Formula & System & Theory & Shortest bond from adsorbate Ru to surface Ru [Å] & Shortest bond from adsorbate F to surface Ru [Å] & Longest Ru-F bond length within the adsorbate [Å] \\
\hline
H-precovered Ru(0001) (11.8 H per nm²) with adsorbed RuF₅ & surface cell area 1.02 nm² & rev-vdW-DF2 & 2.52 & 2.10 & 2.06 \\